AlB2-type MoB₂(112̄0) surface, 4.5 Å thick layer | r2SCAN+rVV10 | electron work function 5.3 eV
Ti₃Ir₂In₃(101̄0) surface [P6̄2m], 12.6 Å thick layer | BEEF-vdW | electron work function 4.3 eV
CoCu₃Al(110) surface [I4mm], 5.6 Å thick layer | r²SCAN | electron work function 4.5 eV
CsCl-type LaTl(110) surface, 8.3 Å thick layer | r²SCAN | electron work function 3.3 eV
PtCuZn3 [C2/c], (001) surface, 8.7 Å film | AM05 | electron work function 4.6 eV
Sc3Pt2In [P4/mmm], (101) surface, 12.6 Å film | r²SCAN | electron work function 3.8 eV
MnPt₂Cu₆(100) surface [C2/m], 10.5 Å thick layer | GGA-PBEsol (remark: not the ground state) | electron work function 4.4 eV
MoRu6 [C2/m], (001) surface, 11.9 Å film | r2SCAN+SOC | electron work function 4.2 eV
Y₆In₂C(111) surface [Fm3̄m], 16.8 Å thick layer | HSE | electron work function 3.7 eV
TaIr2, (010) film, about 12 Å thick | MS-B86bl | electron work function 4.9 eV
Zr4CoPt [I422], (100) surface, 9.7 Å film | r2SCAN+rVV10 | electron work function 2.9 eV
UAs(110) surface [Pm3̄m], 14.6 Å thick layer | r²SCAN | electron work function 3.7 eV